Task: estimate the optB88-vdW result for PdPtNi2GeSi (space group P4mm, #99) (remark: doubtful: it includes the strain energy of another functional's geometry).
Answer: mixing energy relative to Pt2Ni2GeSi and Pd2Ni2GeSi in the P4mm structure -10.12 meV per atom